DFT results

[hybrid DFT (HSE06)] Fe2KIO6 (space group R3, no. 146): calculated direct gap E_g,dir = 3.708 eV, largest on-site spin moment = 4.046 μ_B